crystal & case & method & remark & result \\
\hline
Hf/C co-substituted wurtzite Al$_{0.67}$Sc$_{0.33}$N (2.08% of cation sites Hf, 2.08% of anion sites C) & cell and ions relaxed to zero stress, single Al$_{31}$Sc$_{16}$HfCN$_{47}$ SQS cell & DFT-HSE06 & not checked against measurements & cell length a 3.285 Å; c-axis lattice parameter 4.969 Å \\
dissociative electron attachment to gas-phase Nb(NH$_{2}$)$_{2}$ forming NH$_{2}$⁻ and Nb(NH$_{2}$) & - & PBE0-D3(BJ)//ωB97X-D3(BJ) & not checked against measurements & minimum energy thermochemically required for the reaction at 0 K 3.33 eV \\